Simulation summary

BEEF-vdW gives a neutral Ta vacancy defect in orthorhombic MoTaW₂ [No. 44] (36-atom simulation cell) a density of states within about 0.4 eV of the Fermi energy of 0.557 states/eV per atom. MS-B86bl gives monoclinic C₅TiZr₄ [No. 12] a density of states within about 0.4 eV of the Fermi energy of 0.155 states/eV per atom. HSE predicts that cubic MoO₆Ra₂Y(110) [No. 225] (t_film = 8.9 Å) has a work function of 2.78 eV. GGA-PBEsol gives monoclinic BaCaCd₄Sr₂ [No. 6] a density of states within about 0.4 eV of the Fermi energy of 0.848 states/eV per atom and a mixing enthalpy with respect to R3m BaSrCd₂ and R3m CaSrCd₂ of 2.089 meV/atom. PBEsol+D3 gives a neutral S vacancy (site 1 of 2) in Cu2CdSnS3Se [Cm] (32-atom cell, from the pure elements) (remark: doubtful: it includes the strain energy of another functional's geometry) a formation enthalpy of 2.26 eV. optB88-vdW predicts that a S-on-Se substitution in tetragonal CaLaSe₂ [No. 141] (1 of 16 replaced) has a density of states within about 0.4 eV of the Fermi energy of 0.343 states/eV per atom. rVV10 predicts that monoclinic Se₃Sn₂Te₃Zr [No. 8] has a cell parameter a of 6.936 Å, a cell length b of 3.999 Å, a lattice parameter c of 19.16 Å, a density of 5.927 g/cm^3, a mean NN distance of 2.870 Å and an average bond length from Sn to its 6 closest atoms of 2.853 Å. B3LYP gives an As-on-S substitution (next to 3 Ba and 3 Ca) in trigonal Ba₂CaS₃ [No. 164] (1 of 12 replaced) (remark: doubtful) a calculated max. energy gap near E_F of 1.372 eV. HSEsol predicts that monoclinic La₈P₄S₂Se [No. 12] has a volume per atom of 27.8 Å^3/atom. r²SCAN predicts that monoclinic Al₄CoCu₂(010) [No. 8] (t_film = 6.9 Å) has a work function of 4.20 eV. PET-OMAD-S (machine-learned potential) gives monoclinic C₆Hf₃N₂V₄Zr [No. 6] a ΔH_f of -0.98 eV atom⁻¹. MS-PBEl gives a neutral Al vacancy defect in tetragonal Al₂CuSe₄ [No. 111] (28-atom supercell, referenced to the pure elements) (remark: doubtful: it includes the strain energy of another functional's geometry) a formation enthalpy of 3.15 eV. r²SCAN gives tetragonal Al₂Ru(101) [No. 139] (t_film = 8.8 Å) (remark: doubtful) a work function of 4.39 eV. LDA gives orthorhombic HfMoO₈V₂ [No. 35] (remark: doubtful: it includes the strain energy of another functional's geometry) a ΔH_f of -2.95 eV atom⁻¹. r²SCAN gives hexagonal B₄HfTa [No. 191] a volume per atom of 9.5 Å^3/atom. GGA-PBEsol gives trigonal C₃Si₂Ti(112̄0) [No. 156] (t_film = 7.8 Å) a specific surface energy of 2.38 J m-2.